Simulation summary

Ti2Se2S (space group Immm) (wavelength: 633, thickness: 200) was studied in PBEsol, where its chroma C* equals 5, its share of sunlight that a flat surface absorbs equals 53 %, its transmittance of daylight through a film 200 nm thick equals 0.0 %, its width of the hyperbolic range of photon energy equals 0.00 eV and its contrast of the reflectance between polarisations at 633 nm equals 6 points.